Computed values

## Si(100)-(2×1), with one H on each dimer atom, reaction Si-H* + MgCp2 → Si-Mg(C5H5)* + CpH (ligand exchange on a hydrogen-ended surface), 1.18 nm² cell
transition-state theory on r2SCAN+rVV10 results
remark: not checked against measurements
log k (base 10, s⁻¹) referenced to the adsorbed state, T = 100 °C: -4.6
log k (base 10, s⁻¹) referenced to the adsorbed state, T = 200 °C: -0.9
log k (base 10, s⁻¹) referenced to the adsorbed state, T = 300 °C: 1.5
log k (base 10, s⁻¹) referenced to the adsorbed state, T = 400 °C: 3.2

## hydroxylated (101) surface of α-cristobalite SiO₂, 4.9 OH nm⁻², all single silanols, reaction O-Hf(C5H5)(NMe2)2* + NH3 → O-Hf(C5H5)(NH2)(NMe2)* + HNMe2 (co-reactant's ligand exchange; following O-H* + HfCp(NMe2)3 → O-Hf(C5H5)(NMe2)2* + HNMe2; the grafted Hf is bonded to one O of the surface), surface supercell of 1.63 nm²
transition-state theory on rev-vdW-DF2//r2SCAN+rVV10 results
remark: r2SCAN+rVV10 missed its lab check on barriers; a higher saddle may lie on the way; a lower path may exist
log k (base 10, s⁻¹) referenced to the adsorbed state, T = 300 °C: 2.7
log k (base 10, s⁻¹) referenced to the adsorbed state, T = 400 °C: 4.1

## H-passivated Si₀.₅Ge₀.₅(001) with a 2×1 reconstruction, reaction H* + H* → H2(g) (recombinative desorption) at the two atoms of one dimer (Si-H and Si-H), surface supercell of 2.46 nm²
transition-state theory on ωB97M-V//r2SCAN+rVV10 results
remark: r2SCAN+rVV10 missed its lab check on barriers; one random arrangement of the alloy
log10(k/s⁻¹) at 400 °C: -7.9
log10(k/s⁻¹) at 600 °C: -3.0
log10(k/s⁻¹) at 800 °C: 0.1
log10(k/s⁻¹) at 1000 °C: 2.2

## Ge(110) surface with its remaining dangling bonds terminated by H, reaction PH2C(CH3)3(g) → PHC(CH3)3* + H* (dissociative adsorption) at two bonded surface atoms (bare Ge and bare Ge), surface supercell of 1.36 nm²
transition-state theory on HSE06-D3(BJ)//r2SCAN+rVV10 results
remark: r2SCAN+rVV10 missed its lab check on barriers
log k (base 10, s⁻¹) referenced to the adsorbed state, T = 300 °C: 3.9
log k (base 10, s⁻¹) referenced to the adsorbed state, T = 400 °C: 5.2
log k (base 10, s⁻¹) referenced to the adsorbed state, T = 500 °C: 6.3